Relaxed structures from a DFT study of the aqueous oxidation of the Si-Si bond of Si(SiH3)2F-SiH3 (a cluster model of silicon) by ClO⁻; 3 further explicit waters, multistep oxidation

They can include metastable forms and fragments. Learned potentials proposed many of the starting structures.

The reactants' complex (1 Cl, 1 F, 15 H, 4 O and 4 Si atoms, charge -1, singlet), relaxed in B3LYP-D4 in a continuum of water:
25
pbc="F F F"
F -3.255 -1.568 0.746
Si -1.727 -0.849 0.68
Si -1.341 -0.669 -1.626
Si -2.068 1.18 1.813
Si -0.397 -2.384 1.858
O 2.459 -0.979 -0.723
Cl 3.879 -0.833 0.207
O 0.552 0.211 0.612
O 2.36 1.036 -2.399
O 0.924 2.635 -0.725
H -0.125 -1.421 -2.031
H -1.17 0.751 -2.027
H -2.492 -1.22 -2.397
H -1.703 2.344 0.962
H -3.499 1.332 2.199
H -1.254 1.243 3.055
H 0.727 -2.889 1.029
H -1.213 -3.556 2.282
H 0.172 -1.762 3.083
H 0.603 1.114 0.224
H 1.287 -0.293 0.132
H 2.459 0.245 -1.775
H 3.262 1.325 -2.599
H 0.099 2.866 -1.178
H 1.458 2.143 -1.402

The products' complex (1 Cl, 1 F, 15 H, 4 O and 4 Si atoms, charge -1, singlet), relaxed in B3LYP-D4 in a continuum of water:
25
pbc="F F F"
F -3.677 0.062 0.311
Si -2.085 0.371 -0.02
Si -0.918 -1.137 1.357
Si -1.955 0.17 -2.36
Si -0.963 3.207 0.821
O -1.941 1.923 0.494
Cl 0.934 0.774 -0.787
O 2.898 0.082 1.563
O 1.687 -2.105 -1.775
O 3.264 -2.54 0.542
H 0.031 -0.43 2.252
H -1.895 -1.862 2.223
H -0.192 -2.154 0.558
H -3.324 -0.075 -2.904
H -1.442 1.411 -2.992
H -1.112 -0.984 -2.757
H 0.143 2.82 1.725
H -0.431 3.802 -0.425
H -1.814 4.213 1.506
H 2.359 0.05 2.369
H 2.263 0.36 0.86
H 0.875 -2.634 -1.733
H 1.399 -1.198 -1.516
H 2.722 -2.467 -0.274
H 3.172 -1.657 0.961

An intermediate (1 Cl, 1 F, 15 H, 4 O and 4 Si atoms, charge -1, singlet), relaxed in B3LYP-D4 in a continuum of water:
25
pbc="F F F"
F 3.225 0.065 -0.576
Si 1.579 -0.094 0.094
Si 2.043 1.626 1.633
Si 2.01 -2.356 0.589
Si 0.691 0.454 -2.024
O -0.276 -0.239 0.688
Cl -0.496 -0.687 2.331
O -2.047 -1.9 -0.721
O -3.896 0.223 -1.029
O -2.119 1.775 0.397
H 0.837 2.253 2.24
H 2.907 1.152 2.753
H 2.804 2.711 0.949
H 0.79 -3.189 0.769
H 2.796 -2.963 -0.524
H 2.838 -2.512 1.82
H 1.016 -0.635 -2.989
H 1.362 1.687 -2.525
H -0.774 0.688 -2.096
H -1.372 -1.384 -0.23
H -2.76 -1.242 -0.873
H -4.7 0.133 -0.496
H -3.319 0.843 -0.518
H -1.742 2.484 -0.144
H -1.395 1.108 0.484

An intermediate (1 Cl, 1 F, 15 H, 4 O and 4 Si atoms, charge -1, singlet), relaxed in B3LYP-D4 in a continuum of water:
25
pbc="F F F"
F 0.012 -1.665 -0.099
Si 1.07 -0.404 -0.394
Si 2.206 -0.949 -2.383
Si 2.533 -0.43 1.45
Si 0.387 1.806 -0.685
O -1.347 1.324 -0.167
Cl -2.582 2.571 -0.175
O -3.63 -1.281 1.582
O -2.682 -0.929 -1.082
O -1.582 0.452 2.474
H 2.007 -2.389 -2.706
H 3.669 -0.709 -2.262
H 1.699 -0.145 -3.528
H 1.734 -0.465 2.707
H 3.393 0.782 1.474
H 3.417 -1.628 1.441
H 1.938 1.787 -1.015
H -0.029 2.323 -2.019
H 0.497 2.854 0.371
H -2.941 -0.723 2.005
H -3.402 -1.225 0.629
H -2.199 -0.108 -0.826
H -1.987 -1.605 -1.085
H -1.411 0.764 1.556
H -0.768 -0.005 2.738
